At the rev-vdW-DF2 level, RuF5 on Al-terminated RuAl(100) with 14.9 preadsorbed Al atoms per nm² (1.07 nm² cell) (remark: the surface itself rearranges; it may split as it lands; the layer is metastable) shows a nearest-neighbour Ru_ads–Al_surf distance of 2.55 Å, a nearest-neighbour F_ads–Al_surf distance of 1.75 Å and a maximum Ru–F bond distance in the adsorbate of 2.16 Å.

At the r2SCAN meta-GGA level, an In atom (bonded to 6 O; 3.87 Å from the defect) at an O vacancy holding one H (charge -1; as H on metal; the missing O was bonded to 2 In and 2 Ga; nearest metals In at 1.6 Å, In at 2.0 Å, Ga at 2.2 Å, Ga at 3.0 Å and Ga at 3.3 Å) in amorphous ternary oxide containing indium and gallium in a mole ratio of 2 to 1 (remark: not checked against measurements; a learned potential made the glass; it may ionize in a larger cell; metals trap two of the electrons, and in HSE06 such forms are almost never as stable as charge +1; includes a lasting rearrangement of the glass; without the cell's charged background, about 0.2 eV higher per unit of positive charge; with the core hole its sign may differ) shows an initial-state In 1s core-level binding energy shift relative to the In average in the defect-free film of -0.44 eV and an initial-state In 1s core-level binding energy shift relative to the same atom in the defect-free structure of -0.02 eV.

According to rev-vdW-DF2, an ordered monolayer of the carboxylic acid C9H18O2 (R-COOH → RCOO* + H*, R = octyl, H* on a surface anion) on bare α-Al2O3(1-102) (4.11 molecules per nm², 1 per cell) (remark: not checked against measurements) has a reaction energy per molecule relative to the uncoated surface and gas-phase molecules (negative = favorable) of -3.57 eV and an area-normalized reaction energy with respect to the uncoated substrate and the vapor (negative values favorable) of -14.7 eV/nm².

According to r²SCAN+rVV10//rev-vdW-DF2, Ru(cyclo[CH2CHCHCHCHCH]) adsorbed on Ru(10-15) precovered with 13.3 O atoms per nm² (1.35 nm² cell) (remark: the same calculation in rev-vdW-DF2 missed its lab check on clean surfaces; the search may have missed a lower arrangement of the layer) has a formation energy E_f with respect to solid ruthenium and gaseous CH4 and H2 of 6.35 eV.

According to DD-PBE0, molecular O2 trapped interstitially in an amorphous In/Ga/Zn oxide, In:Ga:Zn = 3:1:1 (remark: a learned potential made the glass; not checked against measurements, and a related check on crystals missed) has a standard deviation σ of the (0/-2) transition energy level over sites adjoining voids of 0.20 eV and a standard deviation σ of the (-1/-2) transition energy level over sites adjoining voids of 0.27 eV.

At the r2SCAN meta-GGA level, Ti-site Zn (Zn_Ti) in anatase TiO2 in I4_1/amd, no. 141 (net spin 2 μB at charge +2 and 1 μB at charge +1) (remark: the same atoms are lower as another defect; one charge would lose its carrier to a band; the host also self-traps holes; such energies were too low in their lab check) shows a vertical photoionization energy for hole emission from charge state +2 of 0.97 eV.

At the HSE06 hybrid DFT level, the Ga–Y complex (Ga_Hf–Y_Hf) in HfZrO4 in Pc, no. 7 (polar orthorhombic phase, Hf and Zr in alternate (001) planes, charge -1, spin 1/2, about C1 symmetry, nucleus: O with 2 Hf at 2.05 to 2.14 Å and 1 Zr at 2.16 Å, 4.98 Å from the atom with the most spin) (remark: a lower, rearranged state exists) shows a Fermi contact hyperfine coupling a_iso of ¹⁷O of -3.27 MHz, an anisotropic ¹⁷O hyperfine coupling constant b (A∥ = a + 2b) of -3.26 MHz, a CQ(¹⁷O) of 1.32 MHz, an electric field gradient asymmetry parameter of 0.49, a Voronoi atomic spin population ρ of 0.018 electrons and a s-orbital spin population in the atom's PAW sphere of 0.001 electrons.

According to a mean-field microkinetic model on r²SCAN+rVV10//rev-vdW-DF2 (worse than guessing on published processes), thermal atomic layer deposition of Ni on Ni(111) using Ni(CH2CHCH2)2, NH3 and H2, pulsed in that order (doses: 10 Pa for 2 s then 100 Pa for 10 s then 100 Pa for 10 s, with 5 s purges) (remark: this model missed its lab check; the model has no sink for the precursor's carbon, so any that stays limits growth; self-limited growth) has a net areal density of Ni atoms added per cycle at 200 °C of 1.8 atoms/nm² and a net areal density of Ni atoms added per cycle at 300 °C of 2.4 atoms/nm².

At the harmonic transition-state theory on RPBE//rev-vdW-DF2 level, the splitting of surface-bound SiH4 into adsorbed SiH3 and one hydrogen adatom on the silicon-terminated (110) face of Mo3Si precovered with 7.4 bromine atoms per square nanometer (1.35 nm² cell) shows a log10 kf(200 °C) in s⁻¹ of -3.6, a log10 kf(300 °C) in s⁻¹ of -1.2, a log10 kf(400 °C) in s⁻¹ of 0.6 and a log10 of the reactive sticking coefficient at 300 °C, neglecting site blocking by the layer of -15.8.

At the HSE06 hybrid DFT level, the Mn–Sc complex (Mn_Ga–Sc_Ga) in wurtzite GaN in P6_3mc, no. 186 (charge +1, spin 3/2, about Cs symmetry, nucleus: Mn with 4 N at 1.85 to 1.96 Å, part of the defect and with the most spin) (remark: not checked against measurements) shows a CQ(⁵⁵Mn) of -82.3 MHz and an electric field gradient asymmetry parameter of 0.28.

At the DFT (PBEsol) level, RP Sr4Zr3O10 ((001) film at -2% biaxial strain, space group P21/c, the ideal Ruddlesden-Popper cell's axes a ≤ b) (remark: the same calculation in PBEsol on the r2SCAN+rVV10 structure missed its lab check; the Ruddlesden-Popper cell can't hold tilts that may lower it) shows an ε∞,aa of 4.48, an ε∞ along b of 4.48 and a high-frequency dielectric constant along c of 4.44.

According to r2SCAN meta-GGA, C on O's site next to P on Si's site in alpha-quartz SiO2 in P3221 (net spin 2 μB at charge +1 and 1 μB at charge 0) (remark: such barriers missed their lab check, and real ones can be far lower) has a ΔEb for e⁻ capture (Marcus), initial charge state +1 of 1.66 eV, a classical hole trapping barrier from configuration-coordinate potential energy curves, defect charge 0 before capture of 0.27 eV and a Marcus barrier height for hole trapping at the defect with charge 0 of 0.22 eV.

According to PBE0-D3(BJ)//ωB97X-D3(BJ), the reactant complex of the gas-phase ligand exchange Ti(CH3)2CpCl + Al(CH3)3 → Ti(CH3)3Cp + Al(CH3)2Cl (singlet) (remark: not checked against measurements) has a ΔH_298 with respect to the isolated reactants of -43.0 kJ mol⁻¹.

According to r²SCAN with HSE06 band edges, interstitial Mn (Mn_i) in zinc-blende ZnSe in F-43m, no. 216 (remark: a lower state may be missing; such peaks were too low in GaN) has an emission peak energy for radiative hole capture in charge state +1 of 0.89 eV.

According to LC-ωPBE-D3(BJ)/SMD//B3LYP-D4, the aqueous cleavage of the Si-O bond of Si(OH)F2-OSiH3 (a cluster model of SiO2) by acid hydrolysis with H3O⁺ (no further explicit waters, etchant at 1 mol/L, associative path) (remark: this method missed its lab check; with so few waters the separated reactants lie too high, so the etchant seems too reactive) has a G_rel of the reactant complex (RC) at 25 °C, with the infinitely separated reactants set to zero of 9.4 kJ mol⁻¹, a Gibbs energy of activation for TS1 measured from the separated reactants (Si-O formation and H transfer, 25 °C) of 98.0 kJ mol⁻¹, a Gibbs energy of the addition intermediate at 25 °C measured from the isolated reactants of 59.3 kJ mol⁻¹, a G(TS2) − G(separated reactants) for Si–O bond breaking with H transfer at 25 °C of 94.2 kJ mol⁻¹ and a product-complex free energy at 25 °C, referenced to the free reactants of 45.8 kJ mol⁻¹.

According to HSE06 on r²SCAN geometries, an O atom (bonded to 2 In and 1 Ga; 3.95 Å from the defect) at an O vacancy (charge +2; the missing O was bonded to 1 In and 2 Ga; nearest metals Ga at 1.9 Å, In at 2.0 Å, Ga at 2.2 Å, In at 2.9 Å and Ga at 3.6 Å) in amorphous multicomponent oxide with In, Ga and Zn cations in a mole ratio of 2:3:1 (remark: such values missed their lab check; a learned potential made the glass; includes a lasting rearrangement of the glass) has a C_Q(¹⁷O) of 3.18 MHz.